First-principles data

compound; case; functional; mean bond length from Hf to the ligand's carboxyl O [Å]; mean bond length from Hf to the ligand's ring N [Å]; mean bond length from Hf to hydroxide [Å]; number of hydrogen bonds donated to the outer waters; number of hydrogen bonds accepted from the outer waters
aqueous [Hf(C6H4NO2)(OH)5]²⁻; "pentagonal bipyramidal, singlet, ligand bound by 1 carboxyl O and 1 ring N; ligand, in any protonation state: picolinate"; B3LYP-D4/C-PCM with 12 explicit outer waters; 2.259; 2.508; 2.130; 1; 10